Calculated properties

alpha-Al<sub>2</sub>O<sub>3</sub> [No. 167], Nb<sub>Al</sub>, charge +1, spin 1/2, about C1 symmetry, nucleus: Al with 6 O at 1.85 to 1.98 Å, 3.59 Å from the atom with the most spin by PBEsol on HSE06 geometries (remark: the isotropic part lacks core polarization) → isotropic ²⁷Al hyperfine coupling a 17.0 MHz, axial ²⁷Al hyperfine coupling b (A∥ = a + 2b) 1.11 MHz